At the r²SCAN+U level, Li3Mn2Ni10O16 [No. 17] shows a shear modulus of 91 GPa and a Young's modulus of 232 GPa. According to r²SCAN+U+rVV10, CrF7Fe [No. 87] has a shear modulus of 32 GPa and a Young's modulus of 80 GPa. At the r²SCAN+rVV10 level, T2-MgAl2C2 [P-3m1] shows a shear modulus of 103 GPa and a Young's modulus of 249 GPa. According to r2SCAN, NO2Zr6 [No. 58] has a shear modulus of 104 GPa and a Young's modulus of 259 GPa. According to r2SCAN, Cu4Mn2Rh [No. 65] has a shear modulus of 62 GPa and a Young's modulus of 163 GPa. At the PBEsol level, Mn4NTi4 [No. 166] shows a shear modulus of 95 GPa and a Young's modulus of 247 GPa. At the r2SCAN level, Fe3GeH [Pm-3m] shows a shear modulus of 70 GPa and a Young's modulus of 181 GPa. At the r2SCAN level, C2CaFe [No. 38] shows a shear modulus of 73 GPa and a Young's modulus of 179 GPa. According to r²SCAN+rVV10, NaLiMgTe2 [P3m1] has a shear modulus of 15 GPa and a Young's modulus of 38 GPa. At the r2SCAN level, AlCMn2 [No. 166] shows a shear modulus of 106 GPa and a Young's modulus of 263 GPa. According to r2SCAN, Fe2PdSi2 [No. 139] (no spin) has a shear modulus of 31.8 GPa and a Young's modulus of 90.1 GPa. At the r2SCAN level, MnHfTi4N5 [P4/nmm] shows a shear modulus of 171 GPa and a Young's modulus of 411 GPa.